| crystal | functional | remark | reaction enthalpy change, ΔH_rxn (298 K) [kJ/mol] | ΔG_rxn at 298 K and 1 bar [kJ/mol] | ΔG_rxn at 500 K and 1 bar [kJ/mol] | ΔG_rxn at 700 K and 1 bar [kJ/mol] |
|---|---|---|---|---|---|---|
| gas-phase reaction Ti(NMe2)4 + NH3 → Ti(NH2)(NMe2)3 + HNMe2 | ωB97M-V//PBE0-D3(BJ) | not checked against measurements | 10.5 | 0.0 | -10 | -19 |